DFT results

Crystal	Symmetry	System	Method	Remark	Result
α-cristobalite SiO2(101) with 4.9 single silanols per nm²	-	band of the Mo-O stretch of OH bonded to Mo (mixed with the torsion of OH bonded to Mo; 2 modes per cell) at the reacting site after the step O-MoOCl3* + H2O → O-MoOCl2(OH)* + HCl (earlier: MoOCl4 binds at O-H and loses Cl as HCl), 1.6 nm² cell	r²SCAN+rVV10	such values missed their lab check in r2SCAN+rVV10; the product may have lower forms; less sure, as it couples to atoms that were held	intensity-weighted band center in the harmonic approximation 762 1/cm
4H-SiC	P63mc	interstitial C next to interstitial C, 4H polytype, charge +1, Cs symmetry, local vibrational mode: the 2nd highest of 4, shared by the defect's C and C	DFT-r2SCAN	-	vibrational frequency in the harmonic approximation 1325 1/cm; wavenumber ν̃ in the harmonic approximation with both defect C atoms labelled with C-13 instead of C-12 1298 1/cm; harmonic vibrational frequency with carbon-13 substituted for carbon-12 at a neighboring site 1.43 Å from the defect's carbon atom 1311 1/cm
hydroxylated monoclinic HfO2(-111), with 2.3 terminal OH and 2.3 bridging OH per nm²	-	band of the skeletal bend at C bonded to Mo and O (mixed with the skeletal bend at Mo bonded to five C and O; the 2nd highest in wavenumber of 4 such; one mode per cell) at the reacting site after the step Mo(CO)6 → Mo(CO)5* + CO, 1.3 nm² cell	r²SCAN+rVV10	such values missed their lab check in r2SCAN+rVV10; the product may have lower forms	vibrational frequency in the harmonic approximation 473 1/cm; harmonic wavenumber ν̃ of the deuterated analogue (D instead of H) 472 1/cm
zincite (ZnO)	-	N$_{O}$-Ga$_{Zn}$ associate, charge 0, Cs symmetry, local vibrational mode: the 2nd highest of 4	PBEsol at r²SCAN's lattice	its lab check passed, but had no case like this; may lie within the host's longitudinal optical band	vibrational frequency in the harmonic approximation 596 1/cm
sapphire (Al$_{2}$O$_{3}$)	-	C$_{Al}$-C$_{Al}$ associate, charge +4, Ci symmetry, local vibrational mode: the 4th highest of 6, shared by the defect's C and C	DFT-r2SCAN	its lab check passed, but had no case like this	vibrational frequency in the harmonic approximation 1307 1/cm; wavenumber ν̃ in the harmonic approximation with both defect C atoms labelled with C-13 instead of C-12 1269 1/cm
zinc-blende SiGe	-	Sb$_{Si}$-B$_{Ge}$ associate, an ordered alloy, charge 0, C3v symmetry, local vibrational mode: the 3rd highest of 3, 2-fold degenerate, in a phonon gap	RPBE at r²SCAN's lattice	its lab check passed, but had no case like this	harmonic vibrational frequency (64-site supercell, single k-point) 286 1/cm
hydroxylated monoclinic ZrO$_{2}$(001) slab carrying 7.5 bridging OH groups per square nanometer	-	band of the O-H stretch of OH bonded to two Zr (3 modes per cell) at the reacting site before the step O-H* + MoO2Cl2 → O-MoO2Cl* + HCl, 1.1 nm² cell	rev-vdW-DF2	such values missed their lab check in r2SCAN+rVV10	intensity-weighted band center in the harmonic approximation 3687 1/cm
(0001)-oriented β-Si$_{3}$N$_{4}$ with 6.0 NH$_{2}$ and 6.0 NH surface species per nm²	-	band of the Si-N stretch of NH2 bonded to Si (the higher in wavenumber of 2 such; 2 modes per cell) at the reacting site after the step N-H* + Hf(NEtMe)4 → N-Hf(NEtMe)3* + HNEtMe, 1.5 nm² cell	r²SCAN+rVV10	such values missed their lab check in r2SCAN+rVV10; the product may have lower forms	intensity-weighted band center in the harmonic approximation 859 1/cm; harmonic wavenumber ν̃ of the deuterated analogue (D instead of H) 818 1/cm
adsorbate-free Mo(110)	-	band of the rock of CH3 bonded to Al and Mo (mixed with the rock of CH3 bonded to Al; the lower in wavenumber of 2 such; one mode per cell) at the reacting site after the step AlMe3 → AlMe2* + Me*, 1.1 nm² cell	rev-vdW-DF2	such values missed their lab check in r2SCAN+rVV10; the product may have lower forms	vibrational frequency in the harmonic approximation 557 1/cm
bare Si(001)-2×1	-	band of the antisymmetric Ge-H stretch of GeH2 bonded to two Ge (mixed with the Ge-H stretch of GeH2 bonded to Ge; one mode per cell) at the reacting site after the step Ge2H6(g) → Ge2H5* + H* (at the two atoms of one dimer (bare Ge and bare Ge)), 2.4 nm² cell	r²SCAN+rVV10	the product may have lower forms	vibrational frequency in the harmonic approximation 2131 1/cm; anharmonic wavenumber estimated from a Morse potential 2053 1/cm; harmonic wavenumber ν̃ of the deuterated analogue (D instead of H) 1519 1/cm
bare Ir(111)	-	band of the Hf-N stretch of N bonded to two C, Hf and Ir (mixed with the skeletal bend at N bonded to two C, Hf and Ir; one mode per cell) at the reacting site after the step Hf(NMe2)4 → Hf(NMe2)3* + NMe2*, 1.0 nm² cell	DFT-PBEsol	such values missed their lab check in r2SCAN+rVV10; the product may have lower forms	vibrational frequency in the harmonic approximation 514 1/cm
cubic InP	#216	H$_{i}$-P$_{In}$ associate, charge +1, C3v symmetry, local vibrational mode: the 2nd highest of 9 found about its light atoms, a bend or wag of H across its bond to P, 2-fold degenerate	PBEsol at r²SCAN's lattice	further local modes may be missing	harmonic vibrational frequency (64-site supercell, single k-point) 682 1/cm
OH-terminated amorphous InGaZnO$_{4}$ (6.9 OH nm⁻²)	-	band of the O-H stretch of OH bonded to Ga (one mode per cell) at the reacting site before the step O-H* + O-SiH3* → (O)2SiH2* + H2 (earlier: SiH3(NiPr2) binds at O-H and loses NiPr2 as HNiPr2), 1.2 nm² cell	r²SCAN+rVV10	such values missed their lab check in r2SCAN+rVV10; one small patch, and a learned potential made the glass	vibrational frequency in the harmonic approximation 3804 1/cm; anharmonic wavenumber estimated from a Morse potential 3619 1/cm; harmonic wavenumber ν̃ of the deuterated analogue (D instead of H) 2769 1/cm
sphalerite ZnSe	-	N$_{Se}$-Li$_{Zn}$ associate, charge -1, C3v symmetry, local vibrational mode: the 2nd highest of 3, shared by the defect's N and Li, 2-fold degenerate	DFT-r2SCAN	the cell may be too small	vibrational frequency in the harmonic approximation 329 1/cm; harmonic vibrational frequency (64-site supercell, single k-point) 338 1/cm; harmonic frequency ω with nitrogen-15 substituted for the defect's nitrogen-14 atom 325 1/cm; ω$_{harm}$ (⁶Li substituted for ⁷Li at the defect Li) 342 1/cm
wurtzite AlN	#186	Ca$_{Al}$-B$_{Al}$ associate, charge 0, Cs symmetry, local vibrational mode: the 2nd highest of 2	PBEsol at r²SCAN's lattice	may lie within the host's longitudinal optical band	vibrational frequency in the harmonic approximation 940 1/cm
wurtzite GaN	-	N$_{i}$-Sc$_{Ga}$ associate, charge +2, Cs symmetry, local vibrational mode: the highest of 3, mainly a stretch of N-N	PBEsol at r²SCAN's lattice	-	vibrational frequency in the harmonic approximation 1789 1/cm
diamond-cubic Ge	Fd-3m	Al on Ge's site next to interstitial F, at the measured lattice, charge -2, C3v symmetry, local vibrational mode: the highest of 2, mainly a stretch of Al-F	DFT-r2SCAN	-	vibrational frequency in the harmonic approximation 515 1/cm; harmonic vibrational frequency (64-site supercell, single k-point) 539 1/cm
hexagonal La$_{2}$O$_{3}$	#164	H$_{i}$-Zr$_{La}$ associate, charge +2, C1 symmetry, local vibrational mode: the highest of 3 found about its light atoms, mainly a stretch of O-H	PBEsol at r²SCAN's lattice	the structure may be metastable in r2SCAN; further local modes may be missing; rough, as the stretch pulls hard on its neighbours	vibrational frequency in the harmonic approximation 2877 1/cm
adsorbate-free Ru(0001)	-	band of the symmetric Ru-N stretch of N bonded to two C and two Ru (mixed with the motion of the slab's own bonds; one mode per cell) at the reacting site after the step SiMe3* → SiMe2* + Me* (earlier: SiMe3(NMe2) dissociates at its bond to NMe2), 1.0 nm² cell	r²SCAN+rVV10	such values missed their lab check in r2SCAN+rVV10; the product may have lower forms	vibrational frequency in the harmonic approximation 310 1/cm; harmonic wavenumber ν̃ of the deuterated analogue (D instead of H) 287 1/cm
adsorbate-free Cu(110)	-	band of the umbrella of CH3 bonded to Si (3 modes per cell) at the reacting site after the step SiMe3(NMe2) → SiMe3* + NMe2*, 1.1 nm² cell	r²SCAN+rVV10	such values missed their lab check in r2SCAN+rVV10; the product may have lower forms	intensity-weighted band center in the harmonic approximation 1241 1/cm; harmonic wavenumber ν̃ of the deuterated analogue (D instead of H) 971 1/cm
C	#227	C$_{i}$, charge +1, D2 but nearly D2d symmetry, local vibrational mode: the 2nd highest of 2	PBEsol at r²SCAN's lattice	-	vibrational frequency in the harmonic approximation 1514 1/cm
molybdenite (MoS$_{2}$)	#194	W$_{Mo}$-C$_{S}$ associate, 2H polytype, at the measured lattice, charge 0, Cs symmetry, local vibrational mode: the 3rd highest of 3	DFT-PBEsol	-	vibrational frequency in the harmonic approximation 598 1/cm
W(110)-(2×1)-O with O in threefold hollows at half-monolayer coverage	-	band of the umbrella of CH3 bonded to Si (3 modes per cell) at the reacting site after the step SiMe3(NMe2) → SiMe3* + NMe2*, 1.1 nm² cell	r²SCAN+rVV10	such values missed their lab check in r2SCAN+rVV10; the product may have lower forms	intensity-weighted band center in the harmonic approximation 1271 1/cm; harmonic wavenumber ν̃ of the deuterated analogue (D instead of H) 999 1/cm
zinc-blende GaP	#216	V$_{P}$-N$_{P}$ associate, charge +1, C1 symmetry, local vibrational mode: the highest of 3, mainly a stretch of Ga-N	RPBE at r²SCAN's lattice	-	harmonic vibrational frequency (64-site supercell, single k-point) 541 1/cm